Computed values

[r2SCAN] amorphous InGaZnO4 (cooled at 270 K/ps), O atom (bonded to 2 In and 1 Ga; to 2 In, 1 Ga and 1 Zn without the defect; 3.51 Å from the defect) at interstitial H (charge +1; as a hydroxyl; nearest metals Ga at 2.6 Å, Zn at 2.7 Å, In at 2.7 Å, In at 3.0 Å and In at 3.0 Å) (remark: such values missed their lab check; a learned potential made the glass; includes a lasting rearrangement of the glass): ¹⁷O NMR quadrupolar coupling parameter C_Q = 4.15 MHz, electric field gradient asymmetry parameter = 0.23